Calculated properties

formula; case; theory; remark; result
elementary step IrF₆* → IrF₅* + F* on O-covered Ir(211) with 7.3 preadsorbed O atoms per nm²; lateral cell area: 1.09 nm²; harmonic transition-state theory on r2SCAN+rVV10//rev-vdW-DF2; "the same calculation in rev-vdW-DF2 missed its lab check on clean surfaces' barriers; the layer rearranges into a higher form than its reference, and a lower one may exist; may be too fast, as any rise to the separated fragments isn't counted"; "log10 kf(200 °C) in s⁻¹ 2.4; log10 kf(300 °C) in s⁻¹ 4.2; log10 kf(400 °C) in s⁻¹ 5.5"
H-elimination step BH₂N(C(CH₃)(NCH₃))(CH₃)(ad) → BHN(C(CH₃)(NCH₃))(CH₃)(ad) + H(ad) on Ru(101̄5); -; harmonic transition-state theory on optB88-vdW//rev-vdW-DF2; "the same calculation in rev-vdW-DF2 missed its lab check on barriers; a lower, chelated state may have been missed"; "log10 kf(200 °C) in s⁻¹ 11.8; log10 kf(300 °C) in s⁻¹ 12.0; log10 kf(400 °C) in s⁻¹ 12.2"
reaction MoO2(acac)2* → MoO2(CH3C(O)CC(CH3)O)(acac)* + H* on Mo(110) precovered with 1.7 acac per nm²; 1.75 nm² cell, acac: acetylacetonate; harmonic transition-state theory on rev-vdW-DF2; "this method missed its lab check on clean surfaces' barriers; the barrier may be too high, as the path starts above the reactants' lowest state; the layer rearranges into a higher form than its reference, and a lower one may exist; the search may have missed a lower arrangement of the layer; may be too fast, as any rise to the separated fragments isn't counted"; "log10 kf(200 °C) in s⁻¹ 5.4; log10 kf(300 °C) in s⁻¹ 6.8; log10 kf(400 °C) in s⁻¹ 7.8; log10(reaction probability per collision from the gas) at 300 °C, site blocking by the layer ignored 0.0"
reaction Rh(EtCp)(chd)* + O* → Rh(EtCp)* + cyclo[CH(O)CHCH2CH2CHCH]* on Rh(211) precovered with 7.9 O per nm²; 1.78 nm² cell, chd: 1,3-cyclohexadiene; harmonic transition-state theory on RPBE//rev-vdW-DF2; "the layer rearranges into a higher form than its reference, and a lower one may exist; an adsorbate's ring lies on the surface, and has nearly left its metal; the barrier may be too high, as the path starts above the reactants' lowest state; the barrier may be too low, as DFT didn't follow the whole path; DFT didn't follow the whole path; may be too fast, as any rise to the separated fragments isn't counted"; "log10 of the forward rate coefficient in s⁻¹ per surface site at 200 °C, for unit coverages of the reactants -17.8; log10 of the forward rate coefficient in s⁻¹ per surface site at 300 °C, for unit coverages of the reactants -12.3; log10 of the forward rate coefficient in s⁻¹ per surface site at 400 °C, for unit coverages of the reactants -8.5"